Simulation summary

When SiMe2(NMe2)2 adsorbed on TiN(111), with a full layer of O in the places of the next N (adsorbed without dissociation, 1.08/nm²) is calculated with r2SCAN+rVV10 (remark: an idealized termination; a bond of the surface opens), the deformation energy of the surface is 1.69 eV, the energy cost of distorting the adsorbate from its free geometry to its adsorbed geometry is 0.62 eV, the adsorbate-slab interaction energy, excluding deformation energies is -3.82 eV and the E_ads,nl (nonlocal dispersion part of the adsorption energy) is -0.62 eV. When EtSH adsorbed on Ru(0001), with a full layer of H in fcc hollows (adsorbed without dissociation, 0.99/nm²) is calculated with r2SCAN+rVV10, the deformation energy of the surface is 0.06 eV, the energy cost of distorting the adsorbate from its free geometry to its adsorbed geometry is 0.03 eV, the adsorbate-slab interaction energy, excluding deformation energies is -0.54 eV and the E_ads,nl (nonlocal dispersion part of the adsorption energy) is -0.34 eV. We ran r2SCAN+rVV10 on OH adsorbed on fluorinated anatase TiO2(101), with 5.2 terminal F and 5.2 bridging F per nm² (adsorbed without dissociation, 0.86/nm²) and found that its deformation energy of the surface is 0.67 eV, its energy cost of distorting the adsorbate from its free geometry to its adsorbed geometry is 0.00 eV, its adsorbate-slab interaction energy, excluding deformation energies is -0.98 eV, its E_ads,nl (nonlocal dispersion part of the adsorption energy) is -0.13 eV, its change in zero-point energy upon adsorption is 0.12 eV and its highest adsorbate harmonic frequency is 3643 cm-1. We ran r2SCAN+rVV10 on butane adsorbed on hydroxylated α-Al2O3(0001), with 15.3 bridging OH per nm² (adsorbed without dissociation, 0.73/nm²) and found that its deformation energy of the surface is 0.00 eV, its energy cost of distorting the adsorbate from its free geometry to its adsorbed geometry is 0.01 eV, its adsorbate-slab interaction energy, excluding deformation energies is -0.43 eV and its E_ads,nl (nonlocal dispersion part of the adsorption energy) is -0.27 eV. When AlCl3 on H-terminated Ge(111), all top-layer Ge dangling bonds capped by H (adsorbed without dissociation, 0.80/nm²) is calculated with r2SCAN+rVV10, the deformation energy of the surface is 0.10 eV, the energy cost of distorting the adsorbate from its free geometry to its adsorbed geometry is 0.18 eV, the adsorbate-slab interaction energy, excluding deformation energies is -1.00 eV, the E_ads,nl (nonlocal dispersion part of the adsorption energy) is -0.26 eV, the change in zero-point energy upon adsorption is 0.01 eV and the highest adsorbate harmonic frequency is 572 cm-1. When HfCp(NMe2)3 adsorbed on bare α-MoO3(010) (adsorbed without dissociation, 0.77/nm²) is calculated with r2SCAN+rVV10 (remark: the gap nearly closes, so it's sensitive to the cell and method), the deformation energy of the surface is 0.55 eV, the energy cost of distorting the adsorbate from its free geometry to its adsorbed geometry is 1.81 eV, the adsorbate-slab interaction energy, excluding deformation energies is -3.77 eV and the E_ads,nl (nonlocal dispersion part of the adsorption energy) is -0.77 eV. We ran r2SCAN+rVV10 on EtSH adsorbed on amorphous SiO2 with 2.1 OSiMe3 and 2.1 OH per nm² (coverage 0.69 per nm², intact) (remark: distant slab atoms move, so it may depend on the cell's size; one small patch, and a learned potential made the glass; the surface is metastable, as it has a lower form) and found that its deformation energy of the surface is 0.24 eV, its energy cost of distorting the adsorbate from its free geometry to its adsorbed geometry is 0.03 eV, its adsorbate-slab interaction energy, excluding deformation energies is -0.77 eV and its E_ads,nl (nonlocal dispersion part of the adsorption energy) is -0.29 eV. We ran r2SCAN+rVV10 on SiCl4 on amorphous Si2N2O with 1.7 NH2/nm², 3.4 OH/nm² and 3.4 NH/nm² (adsorbed without dissociation, 0.85/nm²) (remark: one small patch, and a learned potential made the glass; the surface is metastable, as it has a lower form) and found that its deformation energy of the surface is 0.00 eV, its energy cost of distorting the adsorbate from its free geometry to its adsorbed geometry is 0.01 eV, its adsorbate-slab interaction energy, excluding deformation energies is -0.45 eV, its E_ads,nl (nonlocal dispersion part of the adsorption energy) is -0.31 eV, its change in zero-point energy upon adsorption is 0.01 eV and its highest adsorbate harmonic frequency is 619 cm-1. We ran r2SCAN+rVV10 on Ru(acac)3 adsorbed on β-Si3N4(0001) with 6.0 F and 6.0 NH per nm² (adsorbed without dissociation, 0.67/nm²) and found that its deformation energy of the surface is 0.03 eV, its energy cost of distorting the adsorbate from its free geometry to its adsorbed geometry is 0.08 eV, its adsorbate-slab interaction energy, excluding deformation energies is -0.81 eV and its E_ads,nl (nonlocal dispersion part of the adsorption energy) is -0.65 eV. We ran r2SCAN+rVV10 on ZrCl4 on unpassivated, bare Co(0001) (adsorbed without dissociation, 1.19/nm²) and found that its deformation energy of the surface is 0.34 eV, its energy cost of distorting the adsorbate from its free geometry to its adsorbed geometry is 2.80 eV, its adsorbate-slab interaction energy, excluding deformation energies is -5.63 eV, its E_ads,nl (nonlocal dispersion part of the adsorption energy) is -0.82 eV, its change in zero-point energy upon adsorption is 0.01 eV and its highest adsorbate harmonic frequency is 317 cm-1. We ran r2SCAN+rVV10 on iPrOH adsorbed on chlorinated monoclinic HfO2(-111), with 2.3 terminal Cl and 6.9 bridging Cl per nm² (adsorbed without dissociation, 0.76/nm²) and found that its deformation energy of the surface is 0.67 eV, its energy cost of distorting the adsorbate from its free geometry to its adsorbed geometry is 0.06 eV, its adsorbate-slab interaction energy, excluding deformation energies is -1.36 eV and its E_ads,nl (nonlocal dispersion part of the adsorption energy) is -0.34 eV. We ran r2SCAN+rVV10 on HF/Si(100)-(2×1)-Cl (one Cl bonded to each dimer atom) (adsorbed without dissociation, 0.85/nm²) and found that its deformation energy of the surface is 0.06 eV, its energy cost of distorting the adsorbate from its free geometry to its adsorbed geometry is 0.02 eV, its adsorbate-slab interaction energy, excluding deformation energies is -0.38 eV, its E_ads,nl (nonlocal dispersion part of the adsorption energy) is -0.12 eV, its change in zero-point energy upon adsorption is 0.06 eV and its highest adsorbate harmonic frequency is 3665 cm-1. We ran r2SCAN+rVV10 on EtI adsorbed on diamond(100)-(2×1), with one H on each dimer atom (adsorbed without dissociation, 0.99/nm²) and found that its deformation energy of the surface is 0.00 eV, its energy cost of distorting the adsorbate from its free geometry to its adsorbed geometry is 0.00 eV, its adsorbate-slab interaction energy, excluding deformation energies is -0.37 eV and its E_ads,nl (nonlocal dispersion part of the adsorption energy) is -0.27 eV. We ran r2SCAN+rVV10 on SiH(NMe2)3 adsorbed on bare CoSi2(111), ending in a Si-Co-Si trilayer (adsorbed without dissociation, 0.91/nm²) (remark: at best metastable, as a reacted form is lower in r2SCAN+rVV10) and found that its deformation energy of the surface is 0.15 eV, its energy cost of distorting the adsorbate from its free geometry to its adsorbed geometry is 0.97 eV, its adsorbate-slab interaction energy, excluding deformation energies is -2.51 eV and its E_ads,nl (nonlocal dispersion part of the adsorption energy) is -0.81 eV. When CO/fluorinated rutile-SnO2(110) (F_t 4.7 nm⁻², F_br 4.7 nm⁻²) (adsorbed without dissociation, 0.78/nm²) is calculated with r2SCAN+rVV10, the deformation energy of the surface is 0.01 eV, the energy cost of distorting the adsorbate from its free geometry to its adsorbed geometry is 0.00 eV, the adsorbate-slab interaction energy, excluding deformation energies is -0.23 eV, the E_ads,nl (nonlocal dispersion part of the adsorption energy) is -0.10 eV, the change in zero-point energy upon adsorption is 0.03 eV and the highest adsorbate harmonic frequency is 2214 cm-1. We ran r2SCAN+rVV10 on CF2 on clean In0.5Ga0.5As(110) (adsorbed without dissociation, 0.69/nm²) (remark: the alloy is an ordered stand-in; a bond of the surface opens) and found that its deformation energy of the surface is 1.29 eV, its energy cost of distorting the adsorbate from its free geometry to its adsorbed geometry is 0.24 eV, its adsorbate-slab interaction energy, excluding deformation energies is -3.03 eV, its E_ads,nl (nonlocal dispersion part of the adsorption energy) is -0.17 eV, its change in zero-point energy upon adsorption is 0.07 eV and its highest adsorbate harmonic frequency is 1029 cm-1. We ran r2SCAN+rVV10 on MgCp2 adsorbed on bare θ-TaN(0001), ending in Ta (coverage 1.12 per nm², intact) (remark: partly dissociated, with a bond stretched by over 18%; the surface is metastable, as it has a lower form; at best metastable, as a reacted form is lower in r2SCAN+rVV10) and found that its deformation energy of the surface is 0.38 eV, its energy cost of distorting the adsorbate from its free geometry to its adsorbed geometry is 5.83 eV, its adsorbate-slab interaction energy, excluding deformation energies is -9.88 eV and its E_ads,nl (nonlocal dispersion part of the adsorption energy) is -1.04 eV. We ran r2SCAN+rVV10 on atomic N adsorbed on Si0.5Ge0.5(100)-(2×1), with one Cl on each dimer atom (coverage of 0.82 × 10¹⁴ cm⁻²) (remark: one random arrangement of the alloy; a bond of the surface opens) and found that its deformation energy of the surface is 2.57 eV, its adsorbate-slab interaction energy, excluding deformation energies is -7.19 eV, its E_ads,nl (nonlocal dispersion part of the adsorption energy) is -0.10 eV, its change in zero-point energy upon adsorption is 0.10 eV and its highest adsorbate harmonic frequency is 811 cm-1. When TiCl4 on hydroxylated SrO-terminated tetragonal SrTiO3(001) with 3.3 μ2-OH (Sr–OH–Sr) and 3.3 lattice OH per nm² (adsorbed without dissociation, 0.83/nm²) is calculated with r2SCAN+rVV10 (remark: the real surface's reconstruction is left out; the surface is metastable, as it has a lower form; a bond of the surface opens), the deformation energy of the surface is 3.50 eV, the energy cost of distorting the adsorbate from its free geometry to its adsorbed geometry is 3.13 eV, the adsorbate-slab interaction energy, excluding deformation energies is -10.34 eV, the E_ads,nl (nonlocal dispersion part of the adsorption energy) is -0.53 eV, the change in zero-point energy upon adsorption is 0.03 eV and the highest adsorbate harmonic frequency is 637 cm-1. We ran r2SCAN+rVV10 on WCl5 on unpassivated, bare W(110) (adsorbed without dissociation, 0.88/nm²) (remark: at best metastable, as a reacted form is lower in r2SCAN+rVV10) and found that its deformation energy of the surface is 0.38 eV, its energy cost of distorting the adsorbate from its free geometry to its adsorbed geometry is 2.95 eV, its adsorbate-slab interaction energy, excluding deformation energies is -9.17 eV, its E_ads,nl (nonlocal dispersion part of the adsorption energy) is -0.94 eV, its change in zero-point energy upon adsorption is 0.01 eV and its highest adsorbate harmonic frequency is 319 cm-1. When HCl on unpassivated, bare Cu(111) (adsorbed without dissociation, 1.14/nm²) is calculated with r2SCAN+rVV10, the deformation energy of the surface is 0.01 eV, the energy cost of distorting the adsorbate from its free geometry to its adsorbed geometry is 0.00 eV, the adsorbate-slab interaction energy, excluding deformation energies is -0.26 eV, the E_ads,nl (nonlocal dispersion part of the adsorption energy) is -0.14 eV, the change in zero-point energy upon adsorption is 0.01 eV and the highest adsorbate harmonic frequency is 2756 cm-1. We ran r2SCAN+rVV10 on the ethanethiol/Ni(111) adsorption system with a bare substrate surface (adsorbed without dissociation, 1.20/nm²) (remark: at best metastable, as a reacted form is lower in r2SCAN+rVV10) and found that its deformation energy of the surface is 0.11 eV, its energy cost of distorting the adsorbate from its free geometry to its adsorbed geometry is 0.03 eV, its adsorbate-slab interaction energy, excluding deformation energies is -1.57 eV and its E_ads,nl (nonlocal dispersion part of the adsorption energy) is -0.39 eV. We ran r2SCAN+rVV10 on OH on clean AlN(10-10) (adsorbed without dissociation, 1.08/nm²) and found that its deformation energy of the surface is 0.99 eV, its energy cost of distorting the adsorbate from its free geometry to its adsorbed geometry is 0.01 eV, its adsorbate-slab interaction energy, excluding deformation energies is -4.53 eV, its E_ads,nl (nonlocal dispersion part of the adsorption energy) is -0.07 eV, its change in zero-point energy upon adsorption is 0.13 eV and its highest adsorbate harmonic frequency is 3856 cm-1. We ran r2SCAN+rVV10 on trimethyl(pyrrolidino)silane adsorbed on bare RuO2(110) (adsorbed without dissociation, 0.85/nm²) (remark: the slab's magnetism is unchecked; the slab's magnetism is probably much exaggerated; at best metastable, as a reacted form is lower in r2SCAN+rVV10) and found that its deformation energy of the surface is 0.34 eV, its energy cost of distorting the adsorbate from its free geometry to its adsorbed geometry is 0.59 eV, its adsorbate-slab interaction energy, excluding deformation energies is -2.74 eV and its E_ads,nl (nonlocal dispersion part of the adsorption energy) is -0.87 eV.